Simulation summary

* pristine (010) facet of Pnma NiSi (smallest lattice constant b), F atom (in F4Ta; bonded to Ta; one of 3 alike) of reacted TaF5 (split into F4Ta (on Si) and F (on Si)), coverage 0.89 per nm²: PBEsol ΔSCF on r2SCAN+rVV10 geometries (remark: its lab check passed, but had no case like this; the thin slab distorts; the surface is metastable, as it has a lower form; other products may be lower) F 1s core-level binding energy relative to E_F (calibrated against one experimental peak) 685.16 eV
* surface-fluorinated monoclinic HfO2(001) bearing 7.6 bridging fluorine atoms per square nanometer, F atom (bonded to 2 Hf of the surface) of reacted F2 (split into 2 × F (on Hf)), coverage 0.95 per nm²: PBEsol ΔSCF on r2SCAN+rVV10 geometries (remark: its lab check passed, but had no case like this; one of several forms of this termination; the surface is metastable, as it has a lower form; other products may be lower) F 1s binding energy (referenced to the vacuum level of the adsorbate-free surface, calibrated to one measured line) 691.07 eV
* clean GaN(10-10) surface, F atom (bonded to Si, and to Ga of the surface; F-Si 1.92 Å, F-surface Ga 1.92 Å) of intact adsorbed SiF4, coverage 1.01 per nm²: r2SCAN ΔSCF on r2SCAN+rVV10 geometries (remark: its lab check passed, but had no case like this; partly dissociated, with a bond stretched by over 18%) F 1s binding energy (referenced to the vacuum level of the adsorbate-free surface, calibrated to one measured line) 690.61 eV
* pristine surface of amorphous Al2O3, F atom (in F5W; bonded to W; one of 3 alike) of reacted WF6 (split into F5W (on Al and O) and F (on Al)), coverage 0.90 per nm²: r2SCAN ΔSCF on r2SCAN+rVV10 geometries (remark: its lab check passed, but had no case like this; one small patch, and a learned potential made the glass; other products may be lower; less sure, as electrons probably drifted into a level that the hole pulls down) F 1s binding energy (referenced to the vacuum level of the adsorbate-free surface, calibrated to one measured line) 691.99 eV